Computed values

Q: What does ωB97M-V/SMD//B3LYP-D4 with no outer waters give for [Bi(C₂H₃N₃)(H₂O)₇]³⁺(aq) (square antiprismatic, singlet, ligand bound by 1 ring N, protonated at ring N; ligand, in any protonation state: 1,2,4-triazole)?
A: The ligand ring N–Bi Wiberg bond order is 0.36, the WBI_min(Bi–OH2) is 0.19 and the WBI_max(Bi–OH₂) is 0.24.